r²SCAN gives W2V2CN3 in Cmmm, No. 65 an E_f of -0.4 eV per atom.
MACE-MPA-0+D3(BJ) (machine-learned potential) gives LuHOSe in P21/m an E_f of -2.1 eV per atom.
r²SCAN gives YOsGe3 in I4mm, No. 107 an E_f of -0.4 eV per atom.
TPSS gives ordered Ge0.1Sn0.9 in R3m, No. 160 (remark: doubtful: it includes the strain energy of another functional's geometry) an E_f of 0.0 eV per atom.